Task: estimate the Boltzmann equation in r2SCAN+U, with Sr's mass set to 137.3 result for BaSrNiWO₆ (F4̄3m) (temperature: 300, mass of: Sr, mass: 137.3) (remark: without scattering by spins).
Answer: r2SCAN+U phonon thermal conductivity in the b direction at room temperature from the Boltzmann transport equation with one element's atomic mass changed 1.95 W/mK and c-axis lattice thermal conductivity at room temperature from the Boltzmann transport equation in r2SCAN+U with the atomic mass of one element modified 1.95 W/mK

Q: What does Boltzmann equation in r2SCAN+U, with Sr's mass set to 137.3 give for Sr₄Mn₃O₁₀ (Cmce) (temperature: 300, mass of: Sr, mass: 137.3) (remark: without scattering by spins)?
A: The r2SCAN+U phonon thermal conductivity in the b direction at room temperature from the Boltzmann transport equation with one element's atomic mass changed is 1.13 W/mK and the c-axis lattice thermal conductivity at room temperature from the Boltzmann transport equation in r2SCAN+U with the atomic mass of one element modified is 1.89 W/mK.

Task: estimate the Boltzmann equation in r2SCAN+U, with Ni's mass set to 235 result for Ni₂Ge₃O₈ (C2/m) (temperature: 300, grain: 50, mass of: Ni, mass: 235.0) (remark: without scattering by spins).
Answer: r2SCAN+U phonon thermal conductivity in the b direction at room temperature from the Boltzmann transport equation with one element's atomic mass changed 12.82 W/mK, c-axis lattice thermal conductivity at room temperature from the Boltzmann transport equation in r2SCAN+U with the atomic mass of one element modified 16.04 W/mK and average lattice thermal conductivity for a grain size of 50 nm at room temperature (BTE, r2SCAN+U, atomic mass of one element changed) 5.18 W/mK

Task: estimate the Boltzmann equation in r2SCAN+U, with Ga's mass set to 27 result for Ga2VO4 (P4122) (temperature: 300, grain: 50, mass of: Ga, mass: 27.0) (remark: without scattering by spins).
Answer: r2SCAN+U phonon thermal conductivity in the b direction at room temperature from the Boltzmann transport equation with one element's atomic mass changed 31.74 W/mK, c-axis lattice thermal conductivity at room temperature from the Boltzmann transport equation in r2SCAN+U with the atomic mass of one element modified 32.27 W/mK and average lattice thermal conductivity for a grain size of 50 nm at room temperature (BTE, r2SCAN+U, atomic mass of one element changed) 10.38 W/mK